orthorhombic LaFeO3 (Pnma); r2SCAN+U; density 6.60 g/cm³; formation energy ΔE_cp relative to the most competing phases -80 meV atom⁻¹; vs measured: density 6.63 g/cm³ (orthorhombic)
ZnSi(BO₃)₂ (#148); HSEsol; ΔE_f -2.46 eV per atom
Ta₃WCo₁₂ (#229); r2SCAN; ΔE_f -0.03 eV per atom
Th4Ge3Bi (Pmmm), (001) surface; RPBE (remark: on the ThGe side of (001), N next to Th, H to Ge and Th); RPBE activation energy for NH₃ dissociation from the gas phase 0.22 eV; dissociation barrier of adsorbed NH₃ (RPBE) 0.98 eV; RPBE transition-state energy for NH₃ dissociation 0.22 eV; RPBE energy of NH₃ fragments coadsorbed on neighboring sites -0.47 eV
MgBe₂S₃ (#36); r2SCAN+rVV10; density 2.30 g/cm³; formation energy ΔE_cp relative to the most competing phases 51 meV atom⁻¹; E_coh per atom 4.48 eV per atom
La₂Ti₃O₉ (#140); the study of doping limits (r2SCAN, against HSE06's band edges); p-type Fermi-level pinning energy above the valence-band maximum 2.14 eV; n-type doping limit below the CBM -0.29 eV
Dy16O23(O2) (P1); HSE06 (remark: 4f levels left out); calculated minimum direct energy gap 5.55 eV; calculated energy gap including spin-orbit interaction 5.44 eV
Rb₅CoSe₄ (#36); r2SCAN+rVV10; density 3.52 g/cm³; formation energy ΔE_cp relative to the most competing phases 62 meV atom⁻¹; E_coh per atom 3.03 eV per atom
Ag₄MgAl₃O₈ (#166); r2SCAN; modulus of rigidity 59 GPa; E 158 GPa
SrCe₂O₄ (#62); r2SCAN; bulk modulus 83 GPa
ordered In₀.₂₅Al₀.₇₅N (#31); a fit to the RPA's screening (on r2SCAN's bands); inverse screening radius 1.37 Å⁻¹
LiBe₂InTe₄ (#82); HSE06; magnetic moment per atom 0.00 μB/atom